Simulation summary

| Compound | Symmetry | Functional | Remark | Enthalpy of mixing ΔH<sub>mix</sub> from the I41/amd end members BaCu<sub>2</sub>O<sub>2</sub> and PbCu<sub>2</sub>O<sub>2</sub> [meV/atom] |
|---|---|---|---|---|
| BaPbCu<sub>4</sub>O<sub>4</sub> | I-4m2, tetragonal | PBEsol+U | doubtful: it includes the strain energy of another functional's geometry | -6.601 |